Computed values

With LAK on r²SCAN geometries, we obtain for a Zn atom (bonded to 4 O; 3.50 Å from the defect) at an O vacancy holding one H (charge -1; as H on metal; the missing O was bonded to 2 In and 2 Zn; nearest metals Zn at 1.6 Å, Zn at 2.2 Å, In at 2.3 Å, In at 2.6 Å and Zn at 3.1 Å) in InGaZnO4 in the amorphous phase (remark: such values missed their lab check; a learned potential made the glass; it may ionize in a larger cell; metals trap two of the electrons, and in HSE06 such forms are almost never as stable as charge +1; includes a lasting rearrangement of the glass) a nuclear quadrupole coupling constant C_Q of ⁶⁷Zn of 14.3 MHz.